{"compound": "α-cristobalite SiO2(101) with 4.9 single silanols per nm²", "system": "band of the O-H stretch of OH bonded to Hf and Si (one mode per cell) at the reacting site before the step O-Hf(NEtMe)(OH)2* + H2O → O-Hf(OH)3* + HNEtMe (earlier: Hf(NEtMe)4 binds at O-H and loses NEtMe as HNEtMe, then H2O replaces the grafted group's NEtMe with OH, releasing HNEtMe (twice)), 1.6 nm² cell", "method": "PBEsol", "remark": "not checked against measurements; rough, from few k-points", "integrated IR absorption intensity per cell, summed over both in-plane polarisations [km/mol]": 180}